Task: estimate the PBEsol result for tetragonal zirconium orthogermanate(100) (#119) (3.8 Å film).
Answer: ionization potential (IP) 7.78 eV